Computed values

| compound | case | theory | remark | core-level O 1s binding-energy shift (relative to its element's mean in the defect-free film) [eV] |
|---|---|---|---|---|
| amorphous InGaZnO4 cooled from the melt at 3 K/ps | O atom (neighbours Ga at 1.79 Å (which has 3 O), In at 2.11 Å (5 O), In at 2.29 Å (5 O); 2.33 Å from the defect) at an O vacancy holding one H (charge +1; as H on metal; the missing O was bonded to 2 In, 1 Ga and 1 Zn; nearest metals Ga at 1.6 Å, Zn at 2.0 Å, In at 2.2 Å, In at 2.6 Å and Zn at 3.3 Å) | HSE06 ΔSCF on r2SCAN geometries | not checked against measurements; a learned potential made the glass; without the cell's charged background, about 0.2 eV higher per unit of positive charge | -0.04 |